{"formula": "ordered Cs0.5Rb2.5AuGe4", "sg": "Pmm2, No. 25", "xc": "MACE-MPA-0 (machine-learned potential)", "VRH shear modulus G [GPa]": 8.85, "VRH-averaged elastic modulus E [GPa]": 22.77, "maximum phonon frequency at Γ (simulation cell) [cm-1]": 233.8, "mixing energy relative to Rb3AuGe4 and Cs3AuGe4 in the Pmmn structure [meV/atom]": 3.362, "Poisson's ratio (Voigt–Reuss–Hill average)": 0.286, "polycrystalline longitudinal sound velocity [km/s]": 2.531}
{"formula": "PdPt3As8", "sg": "R-3, No. 148", "xc": "PET-OMAD-S (machine-learned potential)", "VRH shear modulus G [GPa]": 71.63, "VRH-averaged elastic modulus E [GPa]": 182.7, "maximum phonon frequency at Γ (simulation cell) [cm-1]": 272.4, "mixing energy relative to PtAs2 and PdAs2 in the Pa-3 structure [meV/atom]": -0.933, "Poisson's ratio (Voigt–Reuss–Hill average)": 0.276, "polycrystalline longitudinal sound velocity [km/s]": 4.816}